Calculated properties

Within HSE06, hexagonal Al₂GaLa₂Ge in P6̄m2 is found to have an energy of formation of -0.77 eV/atom.